Formula & Symmetry & System & Functional & Result \\
\hline
SrCuTiS3 & Cmcm & double counting: fixed, bands: r2scan, kelvin: 600 & r2SCAN+DMFT at 600 K with a fixed double counting & minimum of the magnetic-ion character at the VBM and at the CBM (DMFT, 0 if gapless or if the gap is set by a wide band) 82 % \\
tetragonal CaMn$_{4}$Al$_{8}$ & I4/mmm, #139 & double counting: fixed, kelvin: 600 & r2SCAN+DMFT at 600 K with a fixed double counting & minimum of the magnetic-ion character at the VBM and at the CBM (DMFT, 0 if gapless or if the gap is set by a wide band) 0.00 % \\
orthorhombic CoPdGa & Pnma, #62 & double counting: fixed, bands: pbesol, kelvin: 600 & PBEsol+DMFT at 600 K with a fixed double counting & minimum of the magnetic-ion character at the VBM and at the CBM (DMFT, 0 if gapless or if the gap is set by a wide band) 0.00 % \\
tetragonal VMn$_{7}$C & P4/mmm, #123 & double counting: fixed, bands: r2scan, kelvin: 600 & r2SCAN+DMFT at 600 K with a fixed double counting & minimum of the magnetic-ion character at the VBM and at the CBM (DMFT, 0 if gapless or if the gap is set by a wide band) 0.00 % \\
hexagonal Li$_{2}$NiN & P6/mmm, #191 & double counting: fixed, bands: r2scan, kelvin: 600 & r2SCAN+DMFT at 600 K with a fixed double counting & minimum of the magnetic-ion character at the VBM and at the CBM (DMFT, 0 if gapless or if the gap is set by a wide band) 0.00 % \\
Ta17CrC9 & P3m1 & double counting: fixed, bands: pbesol, kelvin: 600 & PBEsol+DMFT at 600 K with a fixed double counting & minimum of the magnetic-ion character at the VBM and at the CBM (DMFT, 0 if gapless or if the gap is set by a wide band) 0.00 % \\
TiMn2N & I4/mmm & double counting: fixed, bands: r2scan, kelvin: 600 & r2SCAN+DMFT at 600 K with a fixed double counting & minimum of the magnetic-ion character at the VBM and at the CBM (DMFT, 0 if gapless or if the gap is set by a wide band) 0.00 % \\
trigonal TiFe$_{3}$Ga$_{2}$ & P-3m1, #164 & double counting: fixed, bands: r2scan, kelvin: 600 & r2SCAN+DMFT at 600 K with a fixed double counting & minimum of the magnetic-ion character at the VBM and at the CBM (DMFT, 0 if gapless or if the gap is set by a wide band) 0.00 % \\
cubic NbO & Pm-3m, #221 & double counting: following, bands: r2scan, kelvin: 600 & r2SCAN+DMFT at 600 K & minimum of the magnetic-ion character at the VBM and at the CBM (DMFT, 0 if gapless or if the gap is set by a wide band) 0.00 %; DMFT renormalisation factor Z 0.90 \\
Co6RhPt & Fm-3m & double counting: fixed, bands: r2scan, kelvin: 600 & r2SCAN+DMFT at 600 K with a fixed double counting & minimum of the magnetic-ion character at the VBM and at the CBM (DMFT, 0 if gapless or if the gap is set by a wide band) 0.00 % \\